[RPBE] P at the coincidence interface of Mo(110) with N-terminated TiN(111), one solute atom per 0.98 nm², matched at 14:13 surface cells, rotated by 0.8°, TiN strained by 0.2% and -2.7% (remark: not checked against measurements; an idealized interface, with no sites tried inside the TiN): solute segregation energy to the lowest-energy site from a substitutional site in bulk Mo (negative if bound) = -0.49 eV
[DFT-r2SCAN] Ni at the Mo/β-Si3N4 coincidence phase boundary, (110) plane of Mo against (0001) plane of β-Si3N4, solute on the most open Mo site, one per 1.05 nm², 15:2 cell match, 19.5° rotation, Si3N4 strain 3.6% and 1.5% (remark: not checked against measurements; an idealized interface, with no sites tried inside the Si3N4): dopant or impurity segregation energy, bulk Mo substitutional site as zero (negative if trapped) = -0.71 eV
[DFT-r2SCAN] Nb at the Σ7 (321)[-111] symmetric tilt grain boundary in bcc Mo, substituting for Mo 2.9 Å from the boundary plane, one solute atom per 0.93 nm² (remark: this method missed its lab check): dopant or impurity segregation energy, bulk Mo substitutional site as zero (negative if trapped) = 0.10 eV
[DFT-r2SCAN] W at the coincidence-site interface formed by joining Mo(110) to Ru(0001), solute coverage 1 atom per 1.05 nm², 15:16 coincidence cell, 24.7° rotation, Ru strained 3% and 0.9% (remark: not checked against measurements; an idealized interface, with no sites tried inside the Ru): solute segregation energy to the lowest-energy site from a substitutional site in bulk Mo (negative if bound) = 0.01 eV
[DFT-r2SCAN] fluorine segregated at the Mo(110)∥Si-terminated 3C-SiC(111) coincidence interface, lowest-energy interstitial position, area per solute 0.84 nm², commensurate at 6:5 surface cells, twist angle of 19.5°, in-plane strains of 2.3% and 0.2% in SiC (remark: not checked against measurements; an idealized interface, with no sites tried inside the SiC): dopant or impurity segregation energy, bulk Mo substitutional site as zero (negative if trapped) = -2.75 eV
[DFT-r2SCAN] F at the Mo(110)/α-quartz SiO2(0001) coincidence interface with O-terminated SiO2, lowest-energy interstitial position, area per solute 1.19 nm², commensurate at 17:6 surface cells, twist angle of 4.7°, in-plane strains of -0.9% and -4.3% in SiO2 (remark: not checked against measurements; an idealized interface, with no sites tried inside the SiO2; the partner has distorted): dopant or impurity segregation energy, bulk Mo substitutional site as zero (negative if trapped) = -4.66 eV